Computed values

Formula  Symmetry  Functional  Mean distance from the Mo site to its 8 nearest neighbours [Å]
MoP2  C2/m  r²SCAN  2.525